DFT results

Formula & Space group & Method & Mean bond length at the In site for 10-fold coordination [Å] \\
\hline
triclinic Ca4Mg6ZnIn3 & P1 & r2SCAN & 3.177 \\
orthorhombic TlInCdGeSe4 & I222 & HSE06 & 3.464 \\